DFT results

Q: What does r2SCAN give for the Sn_Sb defect (site 4 of 6) in a sheet of Sb2SSeTe (site fraction 1/18) (remark: doubtful: the cells may differ in a second way, such as a distortion that only some of them made, so their differences needn't come from the stated change)?
A: The substitution energy is -0.30 eV.

Q: What does LDA give for the Cl_Se defect in Zr2Se (P63/mmc) (site fraction 1/8) (remark: doubtful: it includes the strain energy of another functional's geometry)?
A: The substitution energy is 0.48 eV.